With MS2, we obtain for Ca$_{2}$Ge$_{2}$Sn [P4/mbm, #127] a N(E) within ~0.4 eV of E$_{F}$ of 0.396 states/eV per atom.

Calculations on Sn3Si5Ge4 [P31m] with DFT (PBEsol) yield a N(E) within ~0.4 eV of E$_{F}$ of 0.121 states/eV per atom and an alloy formation enthalpy from the P3m1 parent compounds SnGe$_{3}$ and SnSi$_{3}$ of 15.80 meV atom⁻¹.

With r2SCAN meta-GGA, we obtain for Hf2TiCN2 [I4/mmm] a N(E) within ~0.4 eV of E$_{F}$ of 0.251 states/eV per atom.

Calculations on MgCo6Ge6 [P6/mmm] with DFT (PBEsol) yield a N(E) within ~0.4 eV of E$_{F}$ of 0.561 states/eV per atom.

With DFT (PBE), we obtain for a Hf-for-Nb substitution (Hf$_{\mathrm{Nb}}$) (site 3 of 5) in C$_{2}$N$_{3}$Nb$_{5}$ [Cm, #8] (site fraction 1/15) a N(E) within ~0.4 eV of E$_{F}$ of 0.485 states/eV per atom.

Calculations on a Se-for-N substitution (Se$_{\mathrm{N}}$) (site 1 of 3) in CN$_{5}$Ti$_{6}$ [P$\bar{1}$, #2] (site fraction 1/10) with DFT (PBEsol) yield a N(E) within ~0.4 eV of E$_{F}$ of 0.402 states/eV per atom.

With r2SCAN meta-GGA, we obtain for a B-for-C substitution (B$_{\mathrm{C}}$) (site 2 of 2) in CMoNTi [P3m1, #156] (site fraction 1/8) a N(E) within ~0.4 eV of E$_{F}$ of 0.489 states/eV per atom.

With DFT (PBEsol), we obtain for a neutral C interstitial in Nb2SC MAX phase [P63/mmc] (32-atom cell) a N(E) within ~0.4 eV of E$_{F}$ of 0.405 states/eV per atom.

Calculations on a Sb-for-Te substitution (Sb$_{\mathrm{Te}}$) (next to 3 Mo) in MoNbTe$_{4}$ [P$\bar{6}$m2, #187] (biaxial ε$_{∥}$ = +2.4% on (0001), 25% Sb) with optB86b-vdW (remark: doubtful) yield a N(E) within ~0.4 eV of E$_{F}$ of 0.842 states/eV per atom.

With r2SCAN+rVV10, we obtain for a neutral Nb-site vacancy (V$_{\mathrm{Nb}}$) (next to 3 S and 3 Se) in ordered NbS$_{0.5}$Se$_{1.5}$ [P3m1, #156] (24-atom host supercell) (remark: doubtful) a N(E) within ~0.4 eV of E$_{F}$ of 0.584 states/eV per atom.

Calculations on a substitutional W impurity (W$_{\mathrm{Mo}}$) in Mo (molybdenum) (x_W = 12.5%) with SCAN yield a N(E) within ~0.4 eV of E$_{F}$ of 0.519 states/eV per atom.

Calculations on thiospinel CuS$_{4}$Ti$_{2}$ with vdW-DF (remark: doubtful) yield a N(E) within ~0.4 eV of E$_{F}$ of 0.520 states/eV per atom.

With r2SCAN+rVV10, we obtain for a neutral Co interstitial in CoCuSi4 [R-3m] (24-atom cell) a N(E) within ~0.4 eV of E$_{F}$ of 0.223 states/eV per atom.

With GFN1-xTB (tight binding), we obtain for SnSi3Ge4 [R3m] a N(E) within ~0.4 eV of E$_{F}$ of 0.083 states/eV per atom.

Calculations on a Hg-for-Cd substitution (Hg$_{\mathrm{Cd}}$) in CdO (cadmium(II) oxide) [Fm$\bar{3}$m, #225] (site fraction 1/16) with r2SCAN meta-GGA yield a N(E) within ~0.4 eV of E$_{F}$ of 0.156 states/eV per atom.

Calculations on ordered Sn$_{0.25}$Ge$_{1.75}$C [P3m1, #156] with DFT-LDA (remark: doubtful) yield a N(E) within ~0.4 eV of E$_{F}$ of 0.164 states/eV per atom.

With DFT (PBEsol), we obtain for CoNiSi$_{4}$Zr$_{2}$ [Pm, #6] a N(E) within ~0.4 eV of E$_{F}$ of 0.402 states/eV per atom.

Calculations on CHf$_{5}$N$_{4}$ [R$\bar{3}$m, #166] with PW91 yield a N(E) within ~0.4 eV of E$_{F}$ of 0.252 states/eV per atom.

Calculations on C$_{7}$Ta$_{5}$Zr$_{2}$ [P$\bar{1}$, #2] with DFT (PBEsol) yield a N(E) within ~0.4 eV of E$_{F}$ of 0.291 states/eV per atom.

With DFT-LDA, we obtain for a neutral S vacancy (6-fold site) in BiScSTe2 [R3m] (30-atom cell) a N(E) within ~0.4 eV of E$_{F}$ of 0.325 states/eV per atom.

Calculations on a Pb-for-In substitution (Pb$_{\mathrm{In}}$) in Ag$_{3}$In [C2/m, #12] (x_Pb = 25%) with r2SCAN meta-GGA yield a N(E) within ~0.4 eV of E$_{F}$ of 0.278 states/eV per atom.

Calculations on O substituting for N (next to 6 Ti) in Zr2Ti3N5 [R-3m] (20% O) with DFT (PBEsol) yield a N(E) within ~0.4 eV of E$_{F}$ of 0.443 states/eV per atom.

Calculations on Co$_{6}$GeSi$_{5}$Zr [P6mm, #183] with WC (remark: doubtful: the average over energy may be far from the value at the Fermi level itself, and can even change the other way) yield a N(E) within ~0.4 eV of E$_{F}$ of 0.649 states/eV per atom.

Calculations on TaB2 [Cmmm] with DFT (PBE) yield a N(E) within ~0.4 eV of E$_{F}$ of 0.331 states/eV per atom, a Drude plasma energy ħω_p averaged over directions of 8.995 eV and an orientation-averaged ρλ product of 5.926 10⁻¹⁶ Ω m².

With DFT (PBE), we obtain for a neutral Si-site vacancy (V$_{\mathrm{Si}}$) (next to 1 Ge and 3 Sn) in ordered Sn$_{0.125}$Ge$_{0.625}$Si$_{0.25}$ [P3m1, #156] (32-atom host supercell) a N(E) within ~0.4 eV of E$_{F}$ of 0.176 states/eV per atom.

With r2SCAN meta-GGA, we obtain for a sheet of YCl (remark: doubtful) a N(E) within ~0.4 eV of E$_{F}$ of 1.062 states/eV per atom.

With vdW-DF-cx, we obtain for a neutral Ni-on-Cu antisite in Ni2CuAl3 [P4mm] (24-atom cell) a N(E) within ~0.4 eV of E$_{F}$ of 0.366 states/eV per atom.

Calculations on TiWAl4 [Amm2] with DFT (PBEsol) yield a N(E) within ~0.4 eV of E$_{F}$ of 0.580 states/eV per atom.

With DFT (PBEsol), we obtain for neutral antisite Ni on the Al sublattice (Ni$_{\mathrm{Al}}$) (14-fold site) in Al$_{4}$CoNiRu$_{2}$ [R$\bar{3}$m, #166] (32-atom host supercell) a N(E) within ~0.4 eV of E$_{F}$ of 0.400 states/eV per atom, a spin polarization around the Fermi energy of -6.78 %, a total spin moment m$_{s}$ of the cell of 1.435 μ_B and a largest local magnetic moment (spin contribution) of 0.515 μ_B.

With DFT-LDA, we obtain for HfO$_{4}$W [P2$_{1}$/c, #14] a N(E) within ~0.4 eV of E$_{F}$ of 0.534 states/eV per atom.

With LDA (VWN), we obtain for As substituting for O (next to 2 Ti) in Sr2TiNbO6 [P4/mmm] (16.7% As) a N(E) within ~0.4 eV of E$_{F}$ of 0.088 states/eV per atom.

With DFT (PBE), we obtain for a neutral Nb-site vacancy (V$_{\mathrm{Nb}}$) in CHfNNb [P4/mmm, #123] (32-atom host supercell) a N(E) within ~0.4 eV of E$_{F}$ of 0.338 states/eV per atom.